Computed values

| Formula | Space group | Case | Theory | Remark | Result |
|---|---|---|---|---|---|
| indium gallium oxide (amorphous, 1 In per 1 Ga) | - | O atom (bonded to 2 In and 2 Ga; 2.71 Å from the defect) at interstitial H (charge +1; as a hydroxyl; nearest metals Ga at 2.5 Å, Ga at 2.6 Å, In at 2.7 Å, In at 3.0 Å and In at 3.0 Å) | r²SCAN | not checked against measurements; a learned potential made the glass; without the cell's charged background, about 0.2 eV higher per unit of positive charge; with the core hole its sign may differ | initial-state O 1s binding energy relative to the average for oxygen in the defect-free film 0.07 eV; initial-state O 1s core-level binding energy shift relative to the same atom in the defect-free structure 0.16 eV |
| an extra Na atom in amorphous SiOCN with 11% H | - | charge +1, mean over cells | HSE06 on r2SCAN geometries | not checked against measurements; the glass is a bond-switching model | effective migration barrier over 10 Å, measured from the lowest site 0.87 eV |
| RuCp2 adsorbed on dried amorphous SiO2, with strained, exposed Si and 1.4 free OH per nm² | - | coverage 0.69 per nm², intact | RPA+rSE@PBEsol//r2SCAN+rVV10 | not checked against measurements; one small patch, and a learned potential made the glass; the surface is metastable, as it has a lower form | E_slab+ads − E_slab − E_ads,free -0.75 eV |
| dissociation of adsorbed NH3 into adsorbed NH2 and H on Cl-precovered Rh(111) (7.0 Cl atoms per nm²) | - | 1.01 nm² surface supercell | harmonic transition-state theory on RPBE//rev-vdW-DF2 | - | log10 of the rate constant of the forward reaction in s⁻¹ at 200 °C -7.3; log10 of the rate constant of the forward reaction in s⁻¹ at 300 °C -3.7; log10 of the rate constant of the forward reaction in s⁻¹ at 400 °C -1.2; log10 of the backward rate constant in site⁻¹ s⁻¹ at 300 °C and unit coverages 5.6; log10(sr) at 300 °C, with sr the reactive sticking coefficient without blocking by the layer -16.6 |
| zinc-blende AlAs | F-43m | Br on As's site | r²SCAN | - | N_unpaired (q = +2) 0.0; N_unpaired (q = +1) 1; N_unpaired (q = 0) 0.0; on-site magnetic moment of Br in the +1 charge state, integrated over the PAW sphere 0.00 Bohr magnetons |
| the reaction Ti(C2H4)F3* → TiF3* + C2H4* on Al-terminated Al3Ti(110) | - | - | rev-vdW-DF2 | - | r(Ti···C) of the scissile bond in the transition structure 3.86 Å; absolute value of the transition-state imaginary frequency, frozen slab 54 cm^-1; ΔZPE‡ (forward) -0.03 eV |
| gas-phase dissociative electron attachment e⁻ + MoMeF5 → MoMeF4⁻ + F | - | - | B2GP-PLYP-D3(BJ)//ωB97X-D3(BJ) | not checked against measurements | thermodynamic energy threshold E_thr at 0 K 0.46 eV |
| O vacancy near the interface of HfO2 on SiO2 on Si(001) | - | 2.6 Å into the amorphous SiO2 from interface 1, the upper (001) face of Si against SiO2, total charge 0, reaction: among the atoms of Si-Si + HF, a step that breaks F-H and forms Hf-O, O-Hf, Si-H and Si-F | RPBE | one path at one site in one model; a more direct path may be much lower; not checked against measurements | reverse barrier 4.18 eV |
| indium gallium oxide (amorphous, 1 In per 2 Ga) | - | O atom (bonded to 2 In and 1 Ga; to 2 In and 2 Ga without the defect; 2.69 Å from the defect) at interstitial H (charge +1; as a hydroxyl; nearest metals Ga at 2.3 Å, In at 2.5 Å, Ga at 2.7 Å, Ga at 2.8 Å and In at 3.1 Å) | HSE06 on r2SCAN geometries | such values missed their lab check; a learned potential made the glass | C_Q(¹⁷O) 5.24 MHz |
| CsCl-type RuAl | - | substitutional zinc on the aluminum site | RPBE | not checked against measurements | trace of the relaxation volume tensor 0.5 Å3; biaxial strain coefficient of the formation energy, (001) plane, tensile strain positive -7 meV/%; formation energy change per unit tensile strain under [100] uniaxial stress -2 meV/% |
| polar Pca2₁ Hf0.5Zr0.5O2 containing Lu on 6.25% of cation sites together with compensating O-site vacancies on 1.56% of O sites | - | (001) film with εxx = εyy = -2% in the film plane, one quasirandom Hf15Zr15Lu2O63 supercell, monodomain, index 1 for the long axis, index 3 for the polarization direction relative to fluorite | r2SCAN+rVV10 | not checked against measurements | piezoelectric modulus e33 -0.79 C m⁻²; piezoelectric modulus e31 -0.55 C m⁻²; piezoelectric modulus e32 -1.62 C m⁻²; piezoelectric modulus e15 0.02 C m⁻²; piezoelectric modulus e24 0.79 C m⁻² |
| (101) surface of rutile (P42/mnm) TiO2 | - | with water at a chemical potential of -1.5 eV from a free molecule's energy at 0 K, lowest termination found | r2SCAN+rVV10 | this method missed its lab check | surface energy 1.44 J/m² |
| P-doped silica glass (PSG, atomic P/Si = 1/8, Si32P4O74 supercell) | - | reaction P-O + H2 → P-H + H-O of one molecule with one P-O bond, for one 1.55 Å P–O bond chosen for a low-energy transition state, attacked P bonded to 4 O, leaving O bonded to 1 P and 1 Si with a bond angle of 147° | r2SCAN+rVV10 | the glass is a bond-switching model; the highest of 2 saddles; the H passes by way of another atom; a higher saddle may lie on the way | zero-point energy correction to the transition-state energy relative to the free gas and the empty glass 0.11 eV |
| supported Pt_5 cluster on bare TiN(111), Ti-terminated | - | most favorable adsorption geometry found, cluster unreacted with the surface | RPBE | the same calculation in r2SCAN+rVV10 missed its lab check; a larger cell may hold a lower, longer shape; the slab's magnetism may be an artefact | energy gain per atom on clustering of isolated adatoms (positive if clustering is favorable) 0.10 eV; single-atom removal energy, referenced to an isolated adatom on the surface 0.15 eV; ΔE per atom relative to bulk metal -1.44 eV; binding energy per atom relative to free atoms (positive = bound) 6.27 eV; binding energy relative to separate adsorbed clusters of 3 and 2 atoms (positive if bound) 0.29 eV |
| gaseous MgF(NH2) | - | name: amidofluoromagnesium | ωB97M-V//ωB97X-D3(BJ) | - | ΔE_relax (cation, neutral geometry → cation geometry) -0.27 eV; anion energy change on optimisation from the neutral molecule's geometry -0.25 eV |
| gas-phase reaction cyclo[C(CH3)CH2CH2CH2CH2CH] → cyclo[C(CH3)CCHCH2CH2CH2] + H2 | - | - | r2SCAN+rVV10//PBE0-D3(BJ) | not checked against measurements | ΔH_298K of reaction 287.1 kJ mol⁻¹ |